{"compound": "reaction Ru(Me-amd)2(CO)2* → Ru(Me-amd)(CO)2* + Me-amd* on Ru(0001) precovered with 5.0 CH3 per nm²", "system": "1.59 nm² cell, Me-amd: N,N'-dimethylacetamidinate", "method": "r2SCAN+rVV10//rev-vdW-DF2", "remark": "the same calculation in rev-vdW-DF2 missed its lab check on clean surfaces' barriers; any barrier to entering the layer is left out; DFT didn't follow the whole path", "saddle-point energy with respect to the gaseous reactant [eV]": -2.07}
{"compound": "hydroxylated (-111) surface of monoclinic HfO2 with 2.3 terminal and 2.3 bridging OH groups per nm²", "system": "C atom (in C6H18N3Zr; bonded to 3 H and N; one of 6 alike) of reacted Zr(NMe2)4 (split into C6H18N3Zr (on Hf and O) and C2H7N (with H from the slab, with no bond to the surface)), areal coverage of 0.76 per square nanometer", "method": "r2SCAN ΔSCF on r2SCAN+rVV10 geometries", "remark": "not checked against measurements; other products may be lower", "shift in C 1s binding energy from C bonded to 3 H and N in gas-phase Zr(NMe2)4 (mean over 8 atoms) [eV]": -0.17, "initial-state part of the C 1s shift (relative to C bonded to 3 H and N in gaseous Zr(NMe2)4, a mean over 8 such atoms) [eV]": 0.67, "final-state (screening) component of the C 1s core-level shift relative to C bonded to 3 H and one N neighbour in gaseous tetrakis(dimethylamido)zirconium, averaged over 8 such atoms [eV]": -0.84}
{"compound": "OH-terminated m-ZrO2(-111) (4.5 bridging OH nm⁻²)", "system": "Si atom (bonded to H and 3 N) of intact adsorbed SiH(NMe2)3, areal coverage of 0.75 per square nanometer", "method": "PBEsol ΔSCF on r2SCAN+rVV10 geometries", "remark": "not checked against measurements; a bond of the surface opens", "ΔEB(Si 2p3/2) vs. gas-phase SiH(NMe2)3 Si bonded to H and 3 N [eV]": 0.24}
{"compound": "otherwise clean Si (001)-2×1 surface with −1.5% in-plane lattice strain", "system": "reaction SiH2Cl* → SiH2* + Cl* (decomposition of an adsorbed fragment; the group's Cl moves to a surface Si atom that is three or more bonds from its site, and its Si atom bonds to a surface Si atom that is two bonds from its site) at the two atoms of one dimer (Si-SiH2Cl and Si-Cl), 2.29 nm² supercell", "method": "HSE06-D3(BJ)//r2SCAN+rVV10", "remark": "not checked against measurements; a state with two lone dangling bonds may have a lower, spin-polarized form; the reference surface relaxed to a lower form", "reaction energy [eV]": -0.47}
{"compound": "a-In-Zn-O (cation ratio In:Zn = 1:1)", "system": "Zn atom (bonded to 4 O; 3.35 Å from the defect) at an O vacancy holding one H (charge -1; as H on metal; the missing O was bonded to 1 In and 2 Zn; nearest metals Zn at 1.7 Å, Zn at 1.9 Å, In at 2.1 Å, Zn at 3.3 Å and Zn at 3.5 Å)", "method": "HSE06 on r2SCAN geometries", "remark": "such values missed their lab check; a learned potential made the glass; it may ionize in a larger cell; metals trap two of the electrons, and in HSE06 such forms are almost never as stable as charge +1", "C_Q(⁶⁷Zn) [MHz]": 26.5}
{"compound": "Cl-covered Rh(100) at a coverage of 10.5 Cl atoms/nm², starting from the clean surface", "system": "reaction 1/2 Cl2(g) → Cl(surface), 1.15 nm² supercell", "method": "r2SCAN+rVV10", "remark": "this method missed its lab check; its electronic state is in doubt; r2SCAN+rVV10's magnetism here may be an artefact", "average reaction energy from zero to this coverage [eV]": -2.04, "average ΔE of reaction over the coverage range from 7.0 per nm² to the present coverage [eV]": -1.18}
{"compound": "B-O bond-breaking reaction in wet etching of borosilicate glass (modeled as a B(OH)2-OSi(OH)3 cluster) by aqueous H3PO4", "system": "1 extra explicit H2O, etchant concentration 1 mol/L, stepwise via adduct", "method": "ωB97M-V/C-PCM//B3LYP-D4", "remark": "this method missed its lab check", "maximum Gibbs energy rise from the reactants or any minimum to a later transition state at 25 °C [kJ/mol]": 53.8, "lg(k/s⁻¹) per bond from Eyring theory at 25 °C and c(etchant) = 1 mol/L": 3.4}
{"compound": "a-HfO2/1L-WS2 heterostructure", "system": "O atom (bonded to 2 Hf at 1.96 Å with an angle of 138°; 3.0 Å from the defect's centre; 1.7 Å into the amorphous HfO2 from the interface) at an O dangling bond (backed by one Hf) with F in place of the O (charge 0; 1.5 Å into the amorphous HfO2 from the interface) in a stack", "method": "r2SCAN ΔSCF on HSE06+D3(BJ) geometries", "remark": "atoms' shifts narrowly missed their lab check; one small model of the interface", "O 1s core-level shift with respect to the mean binding energy in the interior of a-HfO2 without the defect [eV]": -0.66}